First-principles data

## 0.5 ML O(3-fold hollow)/W(110)-(2×1), Mo atom (in ClMoO2; bonded to 2 O and Cl, and to 2 W of the surface) of reacted MoO2Cl2 (split into ClMoO2 (on W) and Cl (on W)), coverage 0.88 per nm²
r²SCAN on r²SCAN+rVV10 geometries results
remark: other products may be lower
Mo Bader charge (ground state): 1.60 e
Mo Bader charge (core-hole state, incl. hole charge): 1.22 e
change in adsorbate Bader electron population from the ground state to the core-hole state (overestimates electron transfer): 1.18

## an extra Mo atom in amorphous Zn2SiO4, charge 0, mean over cells
r2SCAN results
remark: a learned potential made the glass; charge or spin leaves the guest in some cells
Bader atomic charge of Mo at the migration starting point: 1.67 e
net spin moment at the initial site of the migration path: 4 μ_B
minimum Mo–neighbour separation at the beginning of the migration path: 2.06 Å
strain energy of the glass in the initial state of migration: 7.23 eV

## clean (101̄0) surface of GaN, Mo atom (bonded to 6 F, and to N of the surface) of intact adsorbed MoF6, coverage 1.01 per nm²
r²SCAN on r²SCAN+rVV10 geometries results
Mo Bader charge (ground state): 2.92 e

## clean Pd(111), Mo atom (in Cl4Mo; bonded to 4 Cl, and to 4 Pd of the surface) of the adsorbed product of the step MoCl5 → MoCl4* + Cl*, coverage 0.95 per nm²
r²SCAN on r²SCAN+rVV10 geometries results
remark: may be in another magnetic state; the product may have lower forms
Mo Bader charge (ground state): 1.51 e
Mo atomic spin moment (ground state): -0.01 μ_B

## Nb-Al compound NbAl₃ in I4/mmm, no. 139, Mo diffusion via vacancies, starting from Mo on Al's site and a vacancy of Al, whose lowest pair has Mo moved to Nb's site
r2SCAN results
Bader charge on Mo in the most stable configuration: -1.66 e
μ(Mo) in the lowest-energy state: 0 μ_B
ground-state relaxation volume: -1.7 Å3
shortest Mo–Al interatomic distance in the most stable configuration: 2.62 Å
shortest Mo–Nb interatomic distance in the most stable configuration: 2.73 Å

## nickel silicide Ni₂Si in Pnma, no. 62, Mo substitutional on Ni, the lowest of the inequivalent sites
r2SCAN results
Bader charge on Mo: 0.43 e
atomic magnetic moment of molybdenum: 0 μ_B
V_rel: 7.6 Å3
closest Mo-Si contact: 2.43 Å
closest Mo-Ni contact: 2.63 Å

## 2H-MoS₂ in P6₃/mmc, no. 194, S vacancy next to a Se substitutional on S, 2H polytype, at the measured lattice, charge 0
r2SCAN results
QTAIM charge of a single Mo atom 1.9 Å away from the defect centre: 1.02 e
S Bader charge averaged over 2 atoms located 2.7 Å from the center of the defect: -0.65 e
partial charge q from Bader analysis of one Mo atom 2.9 Å away from the defect center, the lower in signed value of 2 types there: 1.10 e
Bader charge of one Mo atom 2.9 Å from the defect center (higher value of the 2 types at that distance): 1.19 e
QTAIM charge of a single S atom 3.5 Å away from the defect centre: -0.62 e
QTAIM charge of a single S atom 3.6 Å away from the defect centre: -0.65 e

## additional molybdenum atom in the amorphous GeS₂ matrix, charge +4, mean over cells' lowest sites
r2SCAN results
remark: a learned potential made the glass; the guest binds to a flaw of the glass in some cells
Bader charge on the Mo atom: 1.54 e
N↑ − N↓: 0.0 μ_B

## non-crystalline Al₂O₃ carrying 7.2 OH per nm² of surface, Mo atom (in a molecule with no bond to the surface; bonded to 12 C) of intact adsorbed Mo(C6H6)2, coverage 0.90 per nm²
r²SCAN on r²SCAN+rVV10 geometries results
remark: one small patch, and a learned potential made the glass; the surface is metastable, as it has a lower form
Mo Bader charge (ground state): 1.00 e
Mo Bader charge (core-hole state, incl. hole charge): 0.84 e
change in adsorbate Bader electron population from the ground state to the core-hole state (overestimates electron transfer): 0.07

## β-Si₃N₄(0001) slab terminated by 6.0 NH₂ and 6.0 NH per square nanometer of surface, Mo atom (in a molecule with no bond to the surface; bonded to 4 N) of intact adsorbed Mo(NtBu)2(NMe2)2, coverage 0.67 per nm²
r²SCAN on r²SCAN+rVV10 geometries results
Mo Bader charge (ground state): 2.21 e
Mo Bader charge (core-hole state, incl. hole charge): 1.85 e
change in adsorbate Bader electron population from the ground state to the core-hole state (overestimates electron transfer): 0.06

## bare Mo(110), surface Mo atom (bonded to 10 Mo, and to Cl of the adsorbate; level with the adsorbate-free surface's top heavy atom; one of 4 alike) beside reacted AlMeCl2 (split into CH3Al (on Mo) and 2 × Cl (on Mo)), coverage 0.89 per nm²
r²SCAN on r²SCAN+rVV10 geometries results
remark: other products may be lower
Mo Bader charge (ground state): 0.10 e
Mo Bader charge (core-hole state, incl. hole charge): -0.32 e
range of initial-state Mo 3d5/2 core-level shifts among like atoms (max − min): 0.07 eV